Calculated properties

PBE+D3(BJ) predicts that beta-GaS has a m_e* of 0.57 m_0. r2SCAN+D3(BJ) predicts that BiAsF10 (P4/m) has a m_e* of 1.33 m_0.